rhombohedral SrGe₂Br₆ [R3, no. 146] by optB88-vdW -> net moment 0.0 μB per atom
MgHfNi2H6 [Amm2] by r2SCAN meta-GGA (remark: the magnetic order is undecided) -> net moment 0.1 μB per atom
Fr4Sb2S5 [P2/c] by r²SCAN+rVV10 -> net moment 0.0 μB per atom
Mn2Fe2O5 [C2/m] by r2SCAN meta-GGA -> net moment 0.0 μB per atom